CaF2-type CoSi2, -1% uniaxial strain parallel to [111] | GGA-PBEsol | resistivity times mean free path, ρλ (in the basal plane): 9.377 10⁻¹⁶ Ω m² | resistivity times mean free path, ρλ (along c): 9.187 10⁻¹⁶ Ω m² | energy relative to the unstrained cell: 1.087 meV/atom | uniaxial stress, positive in tension: -2.760 GPa
orthorhombic VCs2I3F [Immm] | r²SCAN (remark: without LO-TO splitting) | highest zone-center phonon: 253 cm⁻¹